crystal, system, method, remark, result
"O-covered InP(110) at a coverage of 8.2 O atoms/nm², starting from the clean surface", surface area of 1.47 nm² per cell, r2SCAN+rVV10, "a rebuilt layer, which a real surface needn't reach; this method missed its lab check on level shifts", highest occupied level of the slab's upper half (relative to vacuum) -5.53 eV; lowest unoccupied level of the slab's upper half (relative to vacuum) -3.99 eV
Ti(NMe2)4 adsorbed on bare GaN(10-10), "coverage 1.01 per nm², intact", rev-vdW-DF2//r2SCAN+rVV10, "not checked against measurements; partly dissociated, with a bond stretched by over 18%", adsorption energy (negative if bound) -3.45 eV